compound  case  functional  remark  result
amorphous gallium-zinc oxide (5:1 Ga:Zn)  mean spectrum of 8 random O atoms, defect-free, quenched sample 6, 1 eV broadening, energy scale calibrated to ZnO's measured peak  r²SCAN with a full core hole  such values missed their lab check; a learned potential made the glass  O K-edge onset energy (σ = 0.25 Mb) 532.63 eV; centre of gravity of the oxygen K-edge X-ray absorption spectrum over 528–548 eV 538.83 eV; position of the only O K-edge absorption peak 534.5 eV
amorphous mixed oxide of indium, gallium and zinc in the atomic proportions 2:1:1  O atom (neighbours In at 2.04 Å (which has 4 O), Zn at 2.07 Å (4 O), In at 2.10 Å (6 O), In at 2.11 Å (6 O)), defect-free, quenched sample 7, 1 eV broadening, energy scale calibrated to ZnO's measured peak  LAK with a full core hole on r²SCAN geometries  such values missed their lab check; a learned potential made the glass  O K-edge onset energy (σ = 0.25 Mb) 531.56 eV; centre of gravity of the oxygen K-edge X-ray absorption spectrum over 528–548 eV 538.66 eV; location of the 1st of 3 maxima in the O K-edge absorption cross-section 533.1 eV; O K-edge absorption peak energy (2nd of 3 peaks) 536.4 eV; O K-edge XAS peak energy E_peak (3rd of 3) 545.1 eV
amorphous gallium-zinc oxide (1:1 Ga:Zn)  O atom (neighbours Ga at 1.84 Å (which has 4 O), Ga at 1.86 Å (4 O), Zn at 2.02 Å (4 O)), defect-free, quenched sample 2, 1 eV broadening, energy scale calibrated to ZnO's measured peak  LAK with a full core hole on r²SCAN geometries  such values missed their lab check; a learned potential made the glass  O K-edge onset energy (σ = 0.25 Mb) 532.65 eV; centre of gravity of the oxygen K-edge X-ray absorption spectrum over 528–548 eV 538.48 eV; location of the 1st of 3 maxima in the O K-edge absorption cross-section 534.9 eV; O K-edge absorption peak energy (2nd of 3 peaks) 536.6 eV; O K-edge XAS peak energy E_peak (3rd of 3) 546.0 eV
amorphous phase of InGaZnO4 (3 K/ps quench)  O atom (neighbours Zn at 1.88 Å (which has 4 O), In at 2.09 Å (5 O), In at 2.09 Å (6 O)), defect-free, quenched sample 8, 1 eV broadening, energy scale calibrated to ZnO's measured peak  r²SCAN with half a core hole  such values missed their lab check; a learned potential made the glass  O K-edge onset energy (σ = 0.25 Mb) 531.23 eV; centre of gravity of the oxygen K-edge X-ray absorption spectrum over 528–548 eV 538.37 eV; location of the 1st of 4 maxima in the O K-edge absorption cross-section 532.8 eV; O K-edge absorption peak energy (2nd of 4 peaks) 534.9 eV; O K-edge XAS peak energy E_peak (3rd of 4) 538.1 eV; energy of the 4th of 4 peaks in the oxygen K-edge X-ray absorption spectrum 539.8 eV
amorphous indium-gallium oxide (1:2 In:Ga)  O atom (neighbours Ga at 1.80 Å (which has 4 O), Ga at 1.83 Å (4 O), In at 2.22 Å (4 O); 3.0 Å from the defect) at an O vacancy (charge 0; the missing O was bonded to 1 In and 3 Ga; nearest metals In at 1.8 Å, Ga at 1.9 Å, Ga at 2.3 Å, Ga at 2.3 Å and Ga at 3.2 Å), 1 eV broadening, energy scale calibrated to ZnO's measured peak  LAK with a full core hole on r²SCAN geometries  such values missed their lab check; a learned potential made the glass  O K-edge onset energy (σ = 0.25 Mb) 532.12 eV; centre of gravity of the oxygen K-edge X-ray absorption spectrum over 528–548 eV 538.99 eV; location of the 1st of 4 maxima in the O K-edge absorption cross-section 534.3 eV; O K-edge absorption peak energy (2nd of 4 peaks) 536.6 eV; O K-edge XAS peak energy E_peak (3rd of 4) 541.2 eV; energy of the 4th of 4 peaks in the oxygen K-edge X-ray absorption spectrum 547.2 eV
amorphous In-Ga-Zn oxide (In:Ga:Zn = 1:2:1)  O atom (neighbours Ga at 1.83 Å (which has 5 O), Ga at 1.92 Å (5 O), In at 2.27 Å (6 O), In at 2.50 Å (6 O)), defect-free, quenched sample 7, 1 eV broadening, energy scale calibrated to ZnO's measured peak  LAK with a full core hole on r²SCAN geometries  such values missed their lab check; a learned potential made the glass  O K-edge onset energy (σ = 0.25 Mb) 532.25 eV; centre of gravity of the oxygen K-edge X-ray absorption spectrum over 528–548 eV 538.79 eV; location of the 1st of 4 maxima in the O K-edge absorption cross-section 534.0 eV; O K-edge absorption peak energy (2nd of 4 peaks) 536.5 eV; O K-edge XAS peak energy E_peak (3rd of 4) 539.0 eV; energy of the 4th of 4 peaks in the oxygen K-edge X-ray absorption spectrum 541.4 eV
amorphous Ga2O3 (a-Ga2O3)  O atom (neighbours Ga at 1.84 Å (which has 4 O), Ga at 1.92 Å (4 O), Ga at 1.95 Å (4 O)), defect-free, quenched sample 7, rearranged to a lower form, 1 eV broadening, energy scale calibrated to ZnO's measured peak  LAK with a full core hole on r²SCAN geometries  such values missed their lab check; a learned potential made the glass  O K-edge onset energy (σ = 0.25 Mb) 533.07 eV; centre of gravity of the oxygen K-edge X-ray absorption spectrum over 528–548 eV 538.78 eV; location of the 1st of 2 maxima in the O K-edge absorption cross-section 534.3 eV; O K-edge absorption peak energy (2nd of 2 peaks) 542.0 eV
amorphous mixed oxide of indium, gallium and zinc in the atomic proportions 2:3:1  O atom (neighbours Ga at 1.88 Å (which has 4 O), Zn at 2.09 Å (4 O), In at 2.21 Å (5 O), Ga at 2.23 Å (5 O); 2.1 Å from the defect) at an O vacancy (charge +2; the missing O was bonded to 1 In and 2 Ga; nearest metals In at 2.0 Å, Ga at 2.3 Å, Ga at 2.5 Å, Ga at 3.5 Å and Ga at 3.7 Å), 1 eV broadening, energy scale calibrated to ZnO's measured peak  LAK with a full core hole on r²SCAN geometries  such values missed their lab check; a learned potential made the glass; includes a lasting rearrangement of the glass  O K-edge onset energy (σ = 0.25 Mb) 532.31 eV; centre of gravity of the oxygen K-edge X-ray absorption spectrum over 528–548 eV 538.22 eV; location of the 1st of 2 maxima in the O K-edge absorption cross-section 533.7 eV; O K-edge absorption peak energy (2nd of 2 peaks) 541.9 eV
amorphous mixed oxide of indium, gallium and zinc in the atomic proportions 1:3:2  O atom (neighbours Ga at 1.91 Å (which has 4 O), Ga at 1.94 Å (5 O), Zn at 2.01 Å (4 O)), defect-free, quenched sample 8, 1 eV broadening, energy scale calibrated to ZnO's measured peak  r²SCAN with half a core hole  such values missed their lab check; a learned potential made the glass  O K-edge onset energy (σ = 0.25 Mb) 532.32 eV; centre of gravity of the oxygen K-edge X-ray absorption spectrum over 528–548 eV 538.75 eV; location of the 1st of 4 maxima in the O K-edge absorption cross-section 534.5 eV; O K-edge absorption peak energy (2nd of 4 peaks) 538.4 eV; O K-edge XAS peak energy E_peak (3rd of 4) 540.6 eV; energy of the 4th of 4 peaks in the oxygen K-edge X-ray absorption spectrum 544.4 eV
amorphous indium-gallium oxide (2:1 In:Ga)  O atom (neighbours Ga at 1.89 Å (which has 5 O), In at 2.11 Å (5 O), In at 2.27 Å (6 O), In at 2.40 Å (6 O)), defect-free, quenched sample 8, 1 eV broadening, energy scale calibrated to ZnO's measured peak  LAK with a full core hole on r²SCAN geometries  such values missed their lab check; a learned potential made the glass  O K-edge onset energy (σ = 0.25 Mb) 531.88 eV; centre of gravity of the oxygen K-edge X-ray absorption spectrum over 528–548 eV 538.48 eV; location of the 1st of 3 maxima in the O K-edge absorption cross-section 534.7 eV; O K-edge absorption peak energy (2nd of 3 peaks) 536.9 eV; O K-edge XAS peak energy E_peak (3rd of 3) 538.8 eV
amorphous mixed oxide of indium, gallium and zinc in the atomic proportions 2:1:2  O atom (neighbours Zn at 1.96 Å (which has 4 O), Zn at 1.97 Å (5 O), In at 2.14 Å (5 O), In at 2.15 Å (6 O)), defect-free, quenched sample 7, 1 eV broadening, energy scale calibrated to ZnO's measured peak  LAK with a full core hole on r²SCAN geometries  such values missed their lab check; a learned potential made the glass  O K-edge onset energy (σ = 0.25 Mb) 532.04 eV; centre of gravity of the oxygen K-edge X-ray absorption spectrum over 528–548 eV 538.76 eV; location of the 1st of 4 maxima in the O K-edge absorption cross-section 533.3 eV; O K-edge absorption peak energy (2nd of 4 peaks) 535.2 eV; O K-edge XAS peak energy E_peak (3rd of 4) 538.3 eV; energy of the 4th of 4 peaks in the oxygen K-edge X-ray absorption spectrum 546.1 eV
amorphous indium-zinc oxide (5:1 In:Zn)  O atom (of a hydroxyl; neighbours Zn at 2.04 Å (which has 4 O), In at 2.20 Å (6 O), Zn at 2.25 Å (4 O); H at 0.965 Å; 0.97 Å from the defect) at interstitial H (charge +1; as a hydroxyl; nearest metals Zn at 2.6 Å, In at 2.7 Å, Zn at 2.8 Å, In at 2.9 Å and In at 3.2 Å), 1 eV broadening, energy scale calibrated to ZnO's measured peak  LAK with a full core hole on r²SCAN geometries  such values missed their lab check; a learned potential made the glass  O K-edge onset energy (σ = 0.25 Mb) 533.00 eV; centre of gravity of the oxygen K-edge X-ray absorption spectrum over 528–548 eV 538.99 eV; location of the 1st of 3 maxima in the O K-edge absorption cross-section 535.6 eV; O K-edge absorption peak energy (2nd of 3 peaks) 538.0 eV; O K-edge XAS peak energy E_peak (3rd of 3) 545.6 eV
amorphous mixed oxide of indium, gallium and zinc in the atomic proportions 5:1:6  O atom (neighbours Ga at 1.87 Å (which has 4 O), In at 2.13 Å (6 O), In at 2.35 Å (6 O), In at 2.43 Å (5 O)), defect-free, quenched sample 7, 1 eV broadening, energy scale calibrated to ZnO's measured peak  r²SCAN with a full core hole  such values missed their lab check; a learned potential made the glass  O K-edge onset energy (σ = 0.25 Mb) 531.61 eV; centre of gravity of the oxygen K-edge X-ray absorption spectrum over 528–548 eV 538.37 eV; location of the 1st of 3 maxima in the O K-edge absorption cross-section 533.4 eV; O K-edge absorption peak energy (2nd of 3 peaks) 535.5 eV; O K-edge XAS peak energy E_peak (3rd of 3) 537.8 eV
amorphous In2O3 (a-In2O3)  O atom (neighbours In at 2.15 Å (which has 6 O), In at 2.20 Å (5 O), In at 2.25 Å (6 O), In at 2.28 Å (6 O)), defect-free, quenched sample 6, 1 eV broadening, energy scale calibrated to ZnO's measured peak  r²SCAN with half a core hole  such values missed their lab check; a learned potential made the glass  O K-edge onset energy (σ = 0.25 Mb) 531.38 eV; centre of gravity of the oxygen K-edge X-ray absorption spectrum over 528–548 eV 538.22 eV; location of the 1st of 4 maxima in the O K-edge absorption cross-section 533.8 eV; O K-edge absorption peak energy (2nd of 4 peaks) 536.3 eV; O K-edge XAS peak energy E_peak (3rd of 4) 540.0 eV; energy of the 4th of 4 peaks in the oxygen K-edge X-ray absorption spectrum 543.4 eV
amorphous In-Zn oxide (In:Zn = 1:3)  O atom (neighbours Zn at 1.96 Å (which has 4 O), In at 2.08 Å (5 O), In at 2.15 Å (6 O), Zn at 2.26 Å (4 O)), defect-free, quenched sample 5, 1 eV broadening, energy scale calibrated to ZnO's measured peak  r²SCAN with a full core hole  such values missed their lab check; a learned potential made the glass  O K-edge onset energy (σ = 0.25 Mb) 531.52 eV; centre of gravity of the oxygen K-edge X-ray absorption spectrum over 528–548 eV 538.08 eV; location of the 1st of 3 maxima in the O K-edge absorption cross-section 534.0 eV; O K-edge absorption peak energy (2nd of 3 peaks) 537.6 eV; O K-edge XAS peak energy E_peak (3rd of 3) 541.2 eV
amorphous mixed oxide of indium, gallium and zinc in the atomic proportions 10:1:1  O atom (neighbours In at 2.05 Å (which has 5 O), In at 2.09 Å (6 O), In at 2.10 Å (4 O); 2.18 Å from the defect) at an O vacancy (charge +2; the missing O was bonded to 4 In; nearest metals In at 2.2 Å, In at 2.4 Å, In at 2.7 Å, In at 2.8 Å and In at 3.5 Å), 1 eV broadening, energy scale calibrated to ZnO's measured peak  r²SCAN with half a core hole  such values missed their lab check; a learned potential made the glass  O K-edge onset energy (σ = 0.25 Mb) 530.72 eV; centre of gravity of the oxygen K-edge X-ray absorption spectrum over 528–548 eV 538.74 eV; location of the 1st of 4 maxima in the O K-edge absorption cross-section 532.4 eV; O K-edge absorption peak energy (2nd of 4 peaks) 538.8 eV; O K-edge XAS peak energy E_peak (3rd of 4) 543.6 eV; energy of the 4th of 4 peaks in the oxygen K-edge X-ray absorption spectrum 546.6 eV
amorphous In-Ga-Zn oxide (In:Ga:Zn = 1:4:1)  O atom (neighbours Ga at 1.83 Å (which has 4 O), Ga at 1.87 Å (4 O), Ga at 2.02 Å (6 O); 3.39 Å from the defect) at an O vacancy (charge +2; the missing O was bonded to 1 In and 2 Ga; nearest metals Ga at 2.6 Å, In at 2.7 Å, Ga at 3.1 Å, Ga at 3.3 Å and Zn at 3.4 Å), 1 eV broadening, energy scale calibrated to ZnO's measured peak  r²SCAN with half a core hole  such values missed their lab check; a learned potential made the glass; includes a lasting rearrangement of the glass  O K-edge onset energy (σ = 0.25 Mb) 533.06 eV; centre of gravity of the oxygen K-edge X-ray absorption spectrum over 528–548 eV 539.34 eV; location of the 1st of 3 maxima in the O K-edge absorption cross-section 535.4 eV; O K-edge absorption peak energy (2nd of 3 peaks) 539.5 eV; O K-edge XAS peak energy E_peak (3rd of 3) 540.7 eV
amorphous In-Zn oxide (In:Zn = 1:5)  O atom (neighbours Zn at 1.93 Å (which has 4 O), Zn at 1.99 Å (4 O), Zn at 2.04 Å (4 O), Zn at 2.07 Å (5 O)), defect-free, quenched sample 2, 1 eV broadening, energy scale calibrated to ZnO's measured peak  LAK with a full core hole on r²SCAN geometries  such values missed their lab check; a learned potential made the glass  O K-edge onset energy (σ = 0.25 Mb) 531.72 eV; centre of gravity of the oxygen K-edge X-ray absorption spectrum over 528–548 eV 538.49 eV; location of the 1st of 4 maxima in the O K-edge absorption cross-section 534.6 eV; O K-edge absorption peak energy (2nd of 4 peaks) 536.4 eV; O K-edge XAS peak energy E_peak (3rd of 4) 540.8 eV; energy of the 4th of 4 peaks in the oxygen K-edge X-ray absorption spectrum 545.4 eV
amorphous Ga-Zn oxide (Ga:Zn = 1:5)  O atom (neighbours Ga at 1.86 Å (which has 4 O), Zn at 2.00 Å (4 O), Zn at 2.01 Å (4 O), Zn at 2.16 Å (4 O)), defect-free, quenched sample 3, 1 eV broadening, energy scale calibrated to ZnO's measured peak  LAK with a full core hole on r²SCAN geometries  such values missed their lab check; a learned potential made the glass  O K-edge onset energy (σ = 0.25 Mb) 531.98 eV; centre of gravity of the oxygen K-edge X-ray absorption spectrum over 528–548 eV 538.63 eV; location of the 1st of 3 maxima in the O K-edge absorption cross-section 533.7 eV; O K-edge absorption peak energy (2nd of 3 peaks) 537.3 eV; O K-edge XAS peak energy E_peak (3rd of 3) 542.9 eV
amorphous mixed oxide of indium, gallium and zinc in the atomic proportions 3:1:2  O atom (neighbours Zn at 1.91 Å (which has 4 O), In at 2.04 Å (5 O), In at 2.11 Å (5 O)), defect-free, quenched sample 5, 1 eV broadening, energy scale calibrated to ZnO's measured peak  r²SCAN with a full core hole  such values missed their lab check; a learned potential made the glass  O K-edge onset energy (σ = 0.25 Mb) 531.45 eV; centre of gravity of the oxygen K-edge X-ray absorption spectrum over 528–548 eV 538.55 eV; location of the 1st of 3 maxima in the O K-edge absorption cross-section 533.0 eV; O K-edge absorption peak energy (2nd of 3 peaks) 537.5 eV; O K-edge XAS peak energy E_peak (3rd of 3) 543.1 eV
amorphous indium-gallium oxide (3:1 In:Ga)  O atom (neighbours Ga at 1.85 Å (which has 4 O), In at 2.12 Å (5 O), In at 2.14 Å (7 O)), defect-free, quenched sample 5, 1 eV broadening, energy scale calibrated to ZnO's measured peak  LAK with a full core hole on r²SCAN geometries  such values missed their lab check; a learned potential made the glass  O K-edge onset energy (σ = 0.25 Mb) 531.89 eV; centre of gravity of the oxygen K-edge X-ray absorption spectrum over 528–548 eV 538.56 eV; location of the 1st of 3 maxima in the O K-edge absorption cross-section 533.4 eV; O K-edge absorption peak energy (2nd of 3 peaks) 536.3 eV; O K-edge XAS peak energy E_peak (3rd of 3) 540.4 eV
amorphous mixed oxide of indium, gallium and zinc in the atomic proportions 1:1:4  O atom (neighbours Ga at 1.90 Å (which has 4 O), Ga at 1.91 Å (4 O), Zn at 1.95 Å (4 O), Zn at 2.27 Å (4 O); 1.59 Å from the defect) at an O vacancy (charge +2; the missing O was bonded to 1 In, 1 Ga and 2 Zn; nearest metals Zn at 2.1 Å, Zn at 2.3 Å, Ga at 2.3 Å, In at 2.6 Å and Ga at 2.9 Å), 1 eV broadening, energy scale calibrated to ZnO's measured peak  r²SCAN with half a core hole  such values missed their lab check; a learned potential made the glass  O K-edge onset energy (σ = 0.25 Mb) 532.86 eV; centre of gravity of the oxygen K-edge X-ray absorption spectrum over 528–548 eV 539.05 eV; location of the 1st of 3 maxima in the O K-edge absorption cross-section 536.3 eV; O K-edge absorption peak energy (2nd of 3 peaks) 537.7 eV; O K-edge XAS peak energy E_peak (3rd of 3) 544.5 eV
amorphous indium-zinc oxide (2:1 In:Zn)  O atom (neighbours In at 2.08 Å (which has 4 O), In at 2.22 Å (6 O), In at 2.25 Å (6 O), In at 2.31 Å (5 O)), defect-free, quenched sample 8, 1 eV broadening, energy scale calibrated to ZnO's measured peak  r²SCAN with a full core hole  such values missed their lab check; a learned potential made the glass  O K-edge onset energy (σ = 0.25 Mb) 531.48 eV; centre of gravity of the oxygen K-edge X-ray absorption spectrum over 528–548 eV 538.35 eV; location of the 1st of 3 maxima in the O K-edge absorption cross-section 533.7 eV; O K-edge absorption peak energy (2nd of 3 peaks) 537.9 eV; O K-edge XAS peak energy E_peak (3rd of 3) 546.5 eV
amorphous indium-gallium oxide (1:5 In:Ga)  O atom (neighbours Ga at 1.88 Å (which has 4 O), Ga at 1.89 Å (4 O), Ga at 1.98 Å (4 O); 2.21 Å from the defect) at an O vacancy (charge +2; the missing O was bonded to 1 In and 2 Ga; nearest metals Ga at 2.1 Å, Ga at 2.4 Å, In at 2.5 Å, Ga at 3.6 Å and Ga at 3.6 Å), 1 eV broadening, energy scale calibrated to ZnO's measured peak  LAK with a full core hole on r²SCAN geometries  such values missed their lab check; a learned potential made the glass; includes a lasting rearrangement of the glass  O K-edge onset energy (σ = 0.25 Mb) 532.40 eV; centre of gravity of the oxygen K-edge X-ray absorption spectrum over 528–548 eV 538.15 eV; location of the 1st of 2 maxima in the O K-edge absorption cross-section 533.6 eV; O K-edge absorption peak energy (2nd of 2 peaks) 538.3 eV
amorphous indium-gallium oxide (1:1 In:Ga)  O atom (neighbours Ga at 1.84 Å (which has 4 O), In at 2.07 Å (5 O), In at 2.24 Å (6 O)), defect-free, quenched sample 6, 1 eV broadening, energy scale calibrated to ZnO's measured peak  LAK with a full core hole on r²SCAN geometries  such values missed their lab check; a learned potential made the glass  O K-edge onset energy (σ = 0.25 Mb) 531.79 eV; centre of gravity of the oxygen K-edge X-ray absorption spectrum over 528–548 eV 538.27 eV; location of the 1st of 4 maxima in the O K-edge absorption cross-section 533.8 eV; O K-edge absorption peak energy (2nd of 4 peaks) 536.2 eV; O K-edge XAS peak energy E_peak (3rd of 4) 538.7 eV; energy of the 4th of 4 peaks in the oxygen K-edge X-ray absorption spectrum 542.9 eV
amorphous mixed oxide of indium, gallium and zinc in the atomic proportions 4:1:1  O atom (neighbours Ga at 1.86 Å (which has 4 O), Ga at 1.95 Å (4 O), Zn at 2.05 Å (4 O), In at 2.26 Å (6 O)), defect-free, quenched sample 7, rearranged to a lower form, 1 eV broadening, energy scale calibrated to ZnO's measured peak  r²SCAN with half a core hole  such values missed their lab check; a learned potential made the glass  O K-edge onset energy (σ = 0.25 Mb) 532.76 eV; centre of gravity of the oxygen K-edge X-ray absorption spectrum over 528–548 eV 539.20 eV; location of the 1st of 2 maxima in the O K-edge absorption cross-section 535.0 eV; O K-edge absorption peak energy (2nd of 2 peaks) 539.4 eV
amorphous mixed oxide of indium, gallium and zinc in the atomic proportions 1:1:2  O atom (neighbours In at 2.09 Å (which has 5 O), In at 2.11 Å (6 O), In at 2.18 Å (5 O)), defect-free, quenched sample 7, rearranged to a lower form, 1 eV broadening, energy scale calibrated to ZnO's measured peak  r²SCAN with half a core hole  such values missed their lab check; a learned potential made the glass  O K-edge onset energy (σ = 0.25 Mb) 530.84 eV; centre of gravity of the oxygen K-edge X-ray absorption spectrum over 528–548 eV 538.34 eV; location of the 1st of 4 maxima in the O K-edge absorption cross-section 532.6 eV; O K-edge absorption peak energy (2nd of 4 peaks) 536.4 eV; O K-edge XAS peak energy E_peak (3rd of 4) 539.5 eV; energy of the 4th of 4 peaks in the oxygen K-edge X-ray absorption spectrum 541.1 eV
amorphous mixed oxide of indium, gallium and zinc in the atomic proportions 2:2:1  O atom (neighbours Ga at 1.91 Å (which has 4 O), Zn at 2.02 Å (4 O), Zn at 2.05 Å (4 O), In at 2.15 Å (5 O)), defect-free, quenched sample 8, 1 eV broadening, energy scale calibrated to ZnO's measured peak  r²SCAN with a full core hole  such values missed their lab check; a learned potential made the glass  O K-edge onset energy (σ = 0.25 Mb) 532.33 eV; centre of gravity of the oxygen K-edge X-ray absorption spectrum over 528–548 eV 538.57 eV; location of the 1st of 4 maxima in the O K-edge absorption cross-section 534.0 eV; O K-edge absorption peak energy (2nd of 4 peaks) 538.2 eV; O K-edge XAS peak energy E_peak (3rd of 4) 541.0 eV; energy of the 4th of 4 peaks in the oxygen K-edge X-ray absorption spectrum 545.4 eV
amorphous gallium-zinc oxide (2:1 Ga:Zn)  O atom (neighbours Ga at 1.84 Å (which has 4 O), Ga at 1.86 Å (4 O), Ga at 1.89 Å (5 O)), defect-free, quenched sample 3, 1 eV broadening, energy scale calibrated to ZnO's measured peak  r²SCAN with half a core hole  such values missed their lab check; a learned potential made the glass  O K-edge onset energy (σ = 0.25 Mb) 533.47 eV; centre of gravity of the oxygen K-edge X-ray absorption spectrum over 528–548 eV 539.42 eV; position of the only O K-edge absorption peak 538.3 eV
amorphous gallium-zinc oxide (1:2 Ga:Zn)  O atom (neighbours Ga at 1.82 Å (which has 4 O), Zn at 1.91 Å (4 O), Zn at 1.97 Å (4 O)), defect-free, quenched sample 6, 1 eV broadening, energy scale calibrated to ZnO's measured peak  LAK with a full core hole on r²SCAN geometries  such values missed their lab check; a learned potential made the glass  O K-edge onset energy (σ = 0.25 Mb) 532.24 eV; centre of gravity of the oxygen K-edge X-ray absorption spectrum over 528–548 eV 538.48 eV; location of the 1st of 2 maxima in the O K-edge absorption cross-section 535.6 eV; O K-edge absorption peak energy (2nd of 2 peaks) 541.7 eV
amorphous indium-zinc oxide (1:1 In:Zn)  O atom (neighbours In at 2.12 Å (which has 5 O), In at 2.14 Å (6 O), In at 2.16 Å (5 O)), defect-free, quenched sample 7, 1 eV broadening, energy scale calibrated to ZnO's measured peak  LAK with a full core hole on r²SCAN geometries  such values missed their lab check; a learned potential made the glass  O K-edge onset energy (σ = 0.25 Mb) 530.99 eV; centre of gravity of the oxygen K-edge X-ray absorption spectrum over 528–548 eV 538.02 eV; location of the 1st of 3 maxima in the O K-edge absorption cross-section 532.8 eV; O K-edge absorption peak energy (2nd of 3 peaks) 536.6 eV; O K-edge XAS peak energy E_peak (3rd of 3) 539.7 eV
amorphous mixed oxide of indium, gallium and zinc in the atomic proportions 4:2:3  O atom (neighbours Ga at 1.82 Å (which has 4 O), Ga at 1.96 Å (5 O), In at 2.09 Å (5 O)), defect-free, quenched sample 5, 1 eV broadening, energy scale calibrated to ZnO's measured peak  LAK with a full core hole on r²SCAN geometries  such values missed their lab check; a learned potential made the glass  O K-edge onset energy (σ = 0.25 Mb) 532.15 eV; centre of gravity of the oxygen K-edge X-ray absorption spectrum over 528–548 eV 538.44 eV; location of the 1st of 2 maxima in the O K-edge absorption cross-section 534.9 eV; O K-edge absorption peak energy (2nd of 2 peaks) 538.5 eV